RPBE//rev-vdW-DF2 run on CH₂NH(ads) on Si-terminated TiSi₂(111), C54 phase (remark: the same calculation in rev-vdW-DF2 missed its lab check) finished: adsorption energy (negative if bound) = -0.98 eV, formation energy (against CH4(g), NH3(g) and H2(g)) = 1.48 eV
r2SCAN+rVV10//rev-vdW-DF2 run on N₂ adsorbed on the Cu(111) surface (remark: the same calculation in rev-vdW-DF2 missed its lab check) finished: adsorption energy (negative if bound) = -0.10 eV, formation energy (against NH3(g) and H2(g)) = 1.89 eV
rev-vdW-DF2 run on HN(CH₃)₂ adsorbed on the Rh(111) surface (remark: this method missed its lab check) finished: adsorption energy (negative if bound) = -1.40 eV, formation energy (against CH4(g), NH3(g) and H2(g)) = 0.49 eV
rev-vdW-DF2 run on adsorbed CH₃OH on the Al-terminated γ-TiAl(110) surface (remark: this method missed its lab check) finished: adsorption energy (negative if bound) = -0.71 eV, formation energy (against CH4(g), H2O(g) and H2(g)) = 0.46 eV
rev-vdW-DF2//r2SCAN+rVV10 run on CoCp(CO)2 adsorbed on amorphous SiO2 with 4.1 Si-CH3 per nm², molecular adsorption, coverage 0.69 nm⁻² (remark: not checked against measurements; one small patch, and a learned potential made the glass) finished: adsorption energy (negative if bound) = -0.55 eV
r2SCAN+rVV10//rev-vdW-DF2 run on NO adsorbed on the Co(0001) surface (remark: the same calculation in rev-vdW-DF2 missed its lab check) finished: adsorption energy (negative if bound) = -2.39 eV, formation energy (against NH3(g), H2O(g) and H2(g)) = 2.07 eV
RPA+rSE@PBEsol//r2SCAN+rVV10 run on NH₃ on amorphous Al₂O₃ with fluorine at 7.2 per nm², molecular adsorption, coverage 0.90 nm⁻² (remark: not checked against measurements; one small patch, and a learned potential made the glass; the surface is metastable, as it has a lower form; a bond of the surface opens) finished: adsorption energy (negative if bound) = -1.71 eV
ωB97M-V//r2SCAN+rVV10 run on SiMe3(OH) adsorbed on Si(111), with one H on each top Si atom, molecular adsorption, coverage 0.87 nm⁻² (remark: not checked against measurements) finished: adsorption energy (negative if bound) = -0.32 eV
r2SCAN+rVV10 run on SiH₃(NiPr₂) on amorphous InGaZnO₄ with 6.9 OH/nm², molecular adsorption, coverage 0.86 nm⁻² (remark: not checked against measurements; one small patch, and a learned potential made the glass; the surface is metastable, as it has a lower form) finished: adsorption energy (negative if bound) = -0.96 eV
r2SCAN+rVV10 run on adsorbed CF₄ on the Si₀.₅Ge₀.₅(100)-2×1 surface with singly Cl-terminated dimers (one Cl per dimer atom), molecular adsorption, coverage 0.82 nm⁻² (remark: not checked against measurements; one random arrangement of the alloy) finished: adsorption energy (negative if bound) = -0.16 eV
rev-vdW-DF2 run on Ti(N(CH₃)₂)4 surface species on the Al-terminated (110) face of Al₃Ti (remark: this method missed its lab check) finished: adsorption energy (negative if bound) = -1.54 eV, formation energy (against Ti(s), CH4(g), NH3(g) and H2(g)) = 4.26 eV
RPA@PBEsol//r2SCAN+rVV10 run on RuO4 adsorbed on bare Ru(0001), coverage 0.99 per nm², intact (remark: not checked against measurements; partly dissociated, with a bond stretched by over 18%; at best metastable, as a reacted form is lower in r2SCAN+rVV10) finished: adsorption energy (negative if bound) = -4.92 eV
HSE06-D3//r2SCAN+rVV10 run on ZnEt2 adsorbed on amorphous Si3N4 with 4.3 NH2 and 4.3 NH per nm², molecular adsorption, coverage 0.43 nm⁻² (remark: not checked against measurements; one small patch, and a learned potential made the glass; the surface is metastable, as it has a lower form) finished: adsorption energy (negative if bound) = -1.11 eV
rev-vdW-DF2 run on NO/NiSi(010) (Ni/Si-terminated, axis convention b < a < c) (remark: this method missed its lab check) finished: adsorption energy (negative if bound) = -2.61 eV, formation energy (against NH3(g), H2O(g) and H2(g)) = 1.60 eV
RPBE-D3//r2SCAN+rVV10 run on SiH₂Cl₂ on the mono-H-terminated diamond(100)-(2×1) surface, one H per dimer atom, molecular adsorption, coverage 0.99 nm⁻² (remark: not checked against measurements) finished: adsorption energy (negative if bound) = -0.29 eV
vdW-DF2 run on SiH2(NHtBu)2 adsorbed on Mo(110), with half a layer of O in threefold hollows (2×1), molecular adsorption, coverage 0.55 nm⁻² (remark: not checked against measurements; at best metastable, as a reacted form is lower in r2SCAN+rVV10) finished: adsorption energy (negative if bound) = -1.04 eV
rev-vdW-DF2//r2SCAN+rVV10 run on AlCl₃ adsorbed on AlN(0001) with 3/4 ML F (three F per four top Al atoms), molecular adsorption, coverage 1.00 nm⁻² (remark: not checked against measurements; partly dissociated, with a bond stretched by over 18%; the slab has an unscreened polarization field; counts from the monomer, though the vapour can be largely dimers; at best metastable, as a reacted form is lower in r2SCAN+rVV10; a bond of the surface opens) finished: adsorption energy (negative if bound) = -3.20 eV
vdW-DF2 run on Al(NMe2)3 adsorbed on bare CoSi2(111), ending in a Si-Co-Si trilayer, molecular adsorption, coverage 0.91 nm⁻² (remark: not checked against measurements; counts from the monomer, though the vapour can be largely dimers) finished: adsorption energy (negative if bound) = -1.68 eV
optB88-vdW//rev-vdW-DF2 run on CH₃CHCH₂* on the Si-terminated RhSi(011) surface (MnP structure type, axes b < a < c) (remark: the same calculation in rev-vdW-DF2 missed its lab check) finished: adsorption energy (negative if bound) = -1.02 eV, formation energy (against CH4(g) and H2(g)) = 1.78 eV
RPBE-D3//r2SCAN+rVV10 run on MeOH adsorbed on fluorinated β-Ga2O3(010), with 2.9 terminal F and 8.7 bridging F per nm², molecular adsorption, coverage 0.73 nm⁻² (remark: not checked against measurements; the surface is metastable, as it has a lower form) finished: adsorption energy (negative if bound) = -1.37 eV
RPA+rSE@PBEsol//r2SCAN+rVV10 run on TiCl4 adsorbed on 4H-SiC(0001), with one H on each top Si atom, coverage 1.02 per nm², intact (remark: not checked against measurements) finished: adsorption energy (negative if bound) = -0.30 eV
RPBE-D3//r2SCAN+rVV10 run on SiH4 adsorbed on bare hexagonal La2O3(0001), coverage 0.83 per nm², intact (remark: not checked against measurements) finished: adsorption energy (negative if bound) = -0.16 eV
ωB97M-V//r2SCAN+rVV10 run on SiH3(NMe2) adsorbed on hydroxylated monoclinic HfO2(-111), with 2.3 terminal OH and 2.3 bridging OH per nm², coverage 0.76 per nm², intact (remark: not checked against measurements) finished: adsorption energy (negative if bound) = -1.52 eV
RPBE run on OH adsorbed on bare RuAl(110), coverage 1.00 per nm², intact (remark: the same calculation in r2SCAN+rVV10 missed its lab check) finished: adsorption energy (negative if bound) = -3.18 eV
RPBE//rev-vdW-DF2 run on CH₃C(CH₂)CH₃(ads) on Mo₃Si(110) with Si termination (remark: the same calculation in rev-vdW-DF2 missed its lab check) finished: adsorption energy (negative if bound) = 0.22 eV, formation energy (against CH4(g) and H2(g)) = 3.89 eV
HSE06-D3//r2SCAN+rVV10 run on GaMe3 adsorbed on fluorinated bixbyite Y2O3(111), with 3.1 bridging F per nm², molecular adsorption, coverage 0.52 nm⁻² (remark: not checked against measurements) finished: adsorption energy (negative if bound) = -1.99 eV
optB88-vdW//rev-vdW-DF2 run on BH₃ on F/Ir(111) at an F precoverage of 13.6 atoms/nm², 1.03 nm² of surface per periodic cell (remark: the same calculation in rev-vdW-DF2 missed its lab check on clean surfaces) finished: adsorption energy (negative if bound) = -0.24 eV
optB88-vdW//rev-vdW-DF2 run on HCN adsorbed on Al/Co-terminated CoAl(110) (remark: the same calculation in rev-vdW-DF2 missed its lab check) finished: adsorption energy (negative if bound) = -2.17 eV, formation energy (against CH4(g), NH3(g) and H2(g)) = 0.93 eV
rev-vdW-DF2//r2SCAN+rVV10 run on In(NMe2)3 adsorbed on hydroxylated wurtzite ZnO(10-10), with 3.0 terminal OH, 3.0 bridging OH and 3.0 H2O per nm², coverage 0.75 per nm², intact (remark: not checked against measurements; counts from the monomer, though the vapour can be largely dimers; at best metastable, as a reacted form is lower in r2SCAN+rVV10; a bond of the surface opens) finished: adsorption energy (negative if bound) = -1.55 eV
r2SCAN+rVV10//rev-vdW-DF2 run on Ni(iPr-amd)2 adsorbed on Al/Ni-terminated NiAl(110), iPr-amd: N,N'-diisopropylacetamidinate (remark: the same calculation in rev-vdW-DF2 missed its lab check) finished: adsorption energy (negative if bound) = -2.23 eV, formation energy (against Ni(s), CH4(g), NH3(g) and H2(g)) = 14.61 eV
r2SCAN+rVV10 run on adsorbed aniline on the bare (111) surface of nickel, molecular adsorption, coverage 1.20 nm⁻² (remark: this method missed its lab check) finished: adsorption energy (negative if bound) = -2.21 eV
r2SCAN+rVV10 run on SiH3(NMe2) adsorbed on bare Cu2O(111), coverage 0.81 per nm², intact (remark: not checked against measurements; at best metastable, as a reacted form is lower in r2SCAN+rVV10) finished: adsorption energy (negative if bound) = -1.67 eV